Calculated properties

- a-SiO2 with 4.1 F atoms/nm², etch step (*O)2SiF2 + H(g) → (*O)SiHF2 + *O• (H• breaking the Si-O back bond, from the Si side), at a site with one Si that starts bonded to F at 1.56, F at 1.58, O at 1.60 and O at 1.61 Å, whose 1.60 Å bond breaks, 1.45 nm² cell: HSE06-D3(BJ)//r2SCAN+rVV10 with a ωB97M-V cluster correction (remark: not checked against measurements; one patch of a glass that a learned potential made; one site of one small amorphous model; the surface is metastable, as it has a lower form) binding energy of the reactant to the surface (negative if bound) -0.03 eV
- amorphous AlOF (a-AlOF), ligand transfer F* + Al(C2H5)3 → C2H5* + AlF(C2H5)2, which hands C2H5 to a top Al atom (originally bonded to 4 F and 2 O), 1.39 nm² cell: RPBE//r2SCAN+rVV10 (remark: not checked against measurements; one site of one small amorphous model; the starting site has a lower form) initial-state adsorption energy E_ads (negative values indicate binding) 0.34 eV, overall reaction energy, separated reactants to separated products 0.73 eV, ΔE_rxn (separated reactants → adsorbed products, before desorption) 0.16 eV, desorption energy of the volatile product 0.57 eV
- GaN(0001), with three Cl for every four top Ga atoms, etch step *GaCl2 + HCl(g) → *GaCl2-Cl + H (on 1 N), where Cl is shared with Ga and Ga (HCl splitting its H-Cl bond), 1.05 nm² cell: rev-vdW-DF2//r2SCAN+rVV10 (remark: not checked against measurements; the polar slab has an unscreened field) initial-state adsorption energy E_ads (negative values indicate binding) -0.17 eV, reaction energy referenced to the separated reactants 0.97 eV
- otherwise bare InAs(110), reaction PH3(g) + CH3* → PH2* + CH4(g) (exchange with a surface group; the molecule's H atom bonds to the surface group's C atom, and the rest of the molecule stays on the surface) at a surface In atom, a neighbouring As bears H, 1.57 nm² cell: ωB97M-V//r2SCAN+rVV10 (remark: not checked against measurements) binding energy before reaction (negative if bound) -0.77 eV, reaction energy ΔE, separated reactants → separated products -0.85 eV, ΔE_rxn from the separated reactants to the adsorbed products, prior to desorption -1.13 eV, desorption energy of the gas-phase product 0.28 eV
- Ge(100)-(2×1), with one H on each dimer atom, etch step (*Ge)2(*GeH)Ge(NH2) + H2O(g) → (*Ge)2Ge(NH2)(OH) + *GeH2 (H2O breaking the Ge-Ge dimer bond), 1.28 nm² cell: RPBE//r2SCAN+rVV10 (remark: not checked against measurements) binding energy of the reactant to the surface (negative if bound) -0.07 eV, ΔE_rxn from isolated reactants to product 0.50 eV
- amorphous GaF3, ligand transfer F* + SiCl2(CH3)2 → Cl* + SiFCl(CH3)2, which hands Cl to a top Ga atom (originally bonded to 5 F), 1.39 nm² cell: ωB97M-V//r2SCAN+rVV10 (remark: not checked against measurements; one site of one small amorphous model) initial-state adsorption energy E_ads (negative values indicate binding) -0.61 eV, overall reaction energy, separated reactants to separated products -0.86 eV, ΔE_rxn (separated reactants → adsorbed products, before desorption) -1.27 eV, desorption energy of the volatile product 0.41 eV
- otherwise bare InN(10-10), reaction H2(g) + Cl* → H* + HCl(g) (exchange with a surface group; the molecule's H atom bonds to the surface group's Cl atom, and the rest of the molecule stays on the surface) at a surface In atom, a neighbouring N bears H, 1.61 nm² cell: RPBE//r2SCAN+rVV10 (remark: not checked against measurements) binding energy before reaction (negative if bound) 0.11 eV, reaction energy ΔE, separated reactants → separated products 1.05 eV, ΔE_rxn from the separated reactants to the adsorbed products, prior to desorption 0.99 eV, desorption energy of the gas-phase product 0.06 eV
- slab of Si(111) whose top-layer atoms are each capped with one F, etch step Cl2(g) → Cl (on a further Si) + Cl (on a further Si), with the surface's Si-Si and Si-Si parted, and Si-F formed (the first reaction of Cl2 near the Si-Si back bond of (*Si)SiF3; once the site has reacted with 2 F2), 1.15 nm² cell: HSE06-D3(BJ)//r2SCAN+rVV10 (remark: not checked against measurements; an adsorbed atom starts beneath the surface) binding energy of the reactant to the surface (negative if bound) -0.19 eV
- Si0.5Ge0.5(100)-(2×1):H (one H per dimer atom), etch step H2O2(g) → H2O (near the surface, with no covalent bond to it) + O (on the site's neighbour Si and a further Si), with the surface's Si-Si parted (the first reaction of H2O2 near the Ge-Si back bond of (*Ge)(*Si)(*SiH)GeH), near the site: one Si that starts bonded to Si at 2.34, Si at 2.36, Si at 2.39 and Ge at 2.40 Å, 1.22 nm² cell: rev-vdW-DF2//r2SCAN+rVV10 (remark: not checked against measurements; one random arrangement of the alloy) binding energy of the reactant to the surface (negative if bound) -0.28 eV, ΔE_rxn from isolated reactants to product -4.59 eV
- hydroxylated m-HfO2(-111) (2.3 terminal OH nm⁻², 2.3 bridging OH nm⁻²), reaction O-H* + Ge2H6 → O-GeH3* + GeH4 (first ligand exchange; GeH3 = germyl), 1.31 nm² cell: RPBE//r2SCAN+rVV10 (remark: not checked against measurements) initial-state adsorption energy ΔE_ads (negative if energetically favourable) 0.26 eV, overall reaction energy ΔE (isolated reactants → isolated products) 0.35 eV, energy of the adsorbed products relative to the separated reactants, prior to desorption 0.59 eV, E_des of the gas-phase product -0.24 eV
- (0001) surface of β-Si3N4 covered with NH2 (6.0 nm⁻²) and NH (6.0 nm⁻²), reaction N-AlMeCl* + N2H4 → N-AlCl(NHNH2)* + CH4 (co-reactant's ligand exchange; following N-H* + AlMe2Cl → N-AlMeCl* + CH4; the grafted Al is bonded to one N and two NH2 of the surface), 1.50 nm² cell: r2SCAN+rVV10 (remark: not checked against measurements) initial-state adsorption energy ΔE_ads (negative if energetically favourable) -0.59 eV, overall reaction energy ΔE (isolated reactants → isolated products) -0.73 eV, reaction energy from separated reactants to separated products at the most favorable site found -1.10 eV, energy of the adsorbed products relative to the separated reactants, prior to desorption -0.91 eV, E_des of the gas-phase product 0.18 eV
- α-AlF3(01-12) with one extra AlF3 formula unit, ligand transfer F* + Zn(acac)2 → acac* + ZnF(acac), which hands acac to the added Al atom (originally bonded to 5 F), 1.92 nm² cell: r2SCAN+rVV10 (remark: not checked against measurements) initial-state adsorption energy E_ads (negative values indicate binding) -2.23 eV, E_rxn for the most stable form of the surface found, isolated reactants to isolated products -0.24 eV